{"compound": "Au_Mo in free-standing monolayer 2H-MoS2", "method": "r²SCAN+rVV10", "remark": "such values missed their lab check", "(1-/0) acceptor level above the valence band [eV]": 1.30, "(1-/0) acceptor level below the conduction band [eV]": 0.46, "ε(0/-1) vs. vacuum [eV]": -4.86, "(2-/1-) double acceptor level above the valence band [eV]": 2.27, "(2-/1-) double acceptor level below the conduction band [eV]": -0.50, "ε(-1/-2) vs. vacuum [eV]": -3.89}